PBEsol gives orthorhombic Pt8NbTa3 (Immm, orthorhombic) (remark: doubtful: the cell and its end members may not have kept one structure) an E_mix (ref. TaPt2 and NbPt2, both I4/mmm) of 0.002 meV/atom.
r2SCAN+SOC predicts that TaNb3Pt8 (Immm) (remark: doubtful: it includes the strain energy of another functional's geometry) has an E_mix (ref. TaPt2 and NbPt2, both I4/mmm) of 0.142 meV/atom.